First-principles data

initially bare Ag(111), after adsorbing 10.4 F per nm², reaction F(g) → F(surface), 0.86 nm² cell by RPBE//r²SCAN+rVV10 (remark: r2SCAN+rVV10 missed its lab check; a rebuilt layer, which a real surface needn't reach) => mean differential reaction energy over the range from zero to this coverage -2.97 eV
initially clean rutile TiO2(110) with 5.2 O atoms per nm² each replaced by 2 Br atoms, reaction O(surface) + 2 HBr(g) → 2 Br(surface) + H2O(g), 1.15 nm² surface cell by r²SCAN+rVV10 (remark: not checked against measurements; a rebuilt layer, which a real surface needn't reach; sensitive to the slab's thickness) => mean differential reaction energy over the range from zero to this coverage -0.56 eV, average ΔE of reaction over the coverage range from 3.5 per nm² to the present coverage 0.09 eV
tetragonal SrTiO3(001) surface with TiO2 termination, bare to begin with, plus 5.0 adsorbed HBr per nm², reaction HBr(g) → HBr(surface, split or whole), 1.21 nm² surface cell by rev-vdW-DF2//r²SCAN+rVV10 (remark: not checked against measurements; a rebuilt layer, which a real surface needn't reach) => mean differential reaction energy over the range from zero to this coverage -1.56 eV, average ΔE of reaction over the coverage range from 2.5 per nm² to the present coverage -1.43 eV